Calculations on As1 Ni1 Sc2 in Amm2, no. 38 with DFT-PBEsol yield a mean atomic volume of 17 Å³/atom. With DFT-PBEsol, we obtain for Ti2IrRh in Fm-3m a mean atomic volume of 15 Å³/atom. With DFT-r2SCAN, we obtain for Hg1 S4 Zn3 in Cm, no. 8 a mean atomic volume of 21 Å³/atom. Calculations on Ni1 Pd2 in I4/mmm, no. 139 (uniaxial strain ε = +1% along [001]) with SevenNet-l3i5 (machine-learned potential) (remark: doubtful: it relaxed to a cell whose proportions differ from the given one's by over 8%) yield a mean atomic volume of 14 Å³/atom. With DFT (LDA), we obtain for Ir1 O4 Rb4 in C2/m, no. 12 a mean atomic volume of 20 Å³/atom. With DFT-r2SCAN, we obtain for Au2 Bi2 Si1 in P2_1/m, no. 11 a mean atomic volume of 25 Å³/atom. With PET-OMat-S+D3(BJ) (machine-learned potential), we obtain for In2 S3 Sb2 Se3 in R3m, no. 160 a mean atomic volume of 24 Å³/atom. With DFT-r2SCAN, we obtain for Ba1 O8 Sb2 Sn1 in P-3m1, no. 164 a mean atomic volume of 18 Å³/atom.